Simulation summary

Within DFT-HSE06, SnSiO4 [Cmmm] is found to have a computed widest gap near the Fermi level of 4.020 eV and a computed gap between filled and empty levels of 4.020 eV.
Sb3GaSe4Te2 [Cm, No. 8] was studied in rev-vdW-DF2, where its density of states within about 0.4 eV of the Fermi level equals 0.220 states/eV per atom.
W2MoS3O6 [Cmmm] was studied in PET-OMAD-S (machine-learned potential) (remark: doubtful: the cell and its end members may not have kept one structure), where its energy of mixing from W2MoO9 and W2MoS9 in the Cmmm structure equals 211.7 meV/atom.
The (100) surface of CsPbBr3 [I4/mcm] (12.2 Å film) was studied in DFT-PBEsol, where its ionization energy equals 5.83 eV. Measurements on CsPbBr3 (orthorhombic perovskite, Pnma) find an ionisation energy of 5.3 eV (polycrystalline film, measured in air, photoelectron spectroscopy in air).
Within HSE06@PBE, Zr2Br3Cl5 [P1, No. 1] is found to have a computed band gap of 4.53 eV.
Within SevenNet-l3i5 (machine-learned potential), Al3InN4 [Cmmm, No. 65] is found to have a formation energy of -0.70 eV per atom.
Within DFT-HSE06, a neutral Nb-on-Si antisite (site 1 of 2) in ScSi2NbO8 [I-4m2] (36-atom cell) is found to have a computed widest gap near the Fermi level of 3.616 eV, a computed gap between filled and empty levels of 0.124 eV, a net spin moment of the cell of 0.999 μB and a largest spin moment on one atom of 0.423 μB.
Within DFT (LDA), Si2SnGe [P-4m2] is found to have a bulk modulus of 72 GPa.
Within DFT-PBE, hexagonal MnTe (remark: not the ground state) is found to have a magnetic moment of 2.06 μB per atom.
Within DFT-r2SCAN, MgHf2N3I [P4/mmm, No. 123] is found to have a volume of 15.0 Å³ per atom.
a NaLaTe2(10-10) slab [R-3m, No. 166] (4.0 Å film) was studied in HSE06@PBE, where its ionization energy equals 4.78 eV.
Zr substituting for Hf in C49 HfSi2 [Cmcm] (25% Zr) was studied in DFT-PBEsol, where its lattice constant a equals 3.657 Å, its lattice constant b equals 14.42 Å, its lattice constant c equals 3.641 Å, its mean distance from the doped site to its 10 nearest neighbours equals 2.776 Å and its change in volume per atom equals 0.618 %.
Within HSEsol, the (010) surface of Al3As2Sb [Imm2] (12.4 Å film) is found to have a computed smallest direct gap of 1.698 eV.
Within PET-OMat-S (machine-learned potential), In3Ga5N8 [P3m1, No. 156] is found to have a formation energy of -0.24 eV per atom.
AuCuAl4 [Cmme, No. 67] was studied in DFT-r2SCAN, where its density of states within about 0.4 eV of the Fermi level equals 0.309 states/eV per atom.
C substituting for B in AlB2-type ZrB2 [P6/mmm] (1 in 16) was studied in optB88-vdW (remark: doubtful: it includes the strain energy of another functional's geometry), where its substitution energy equals 1.79 eV.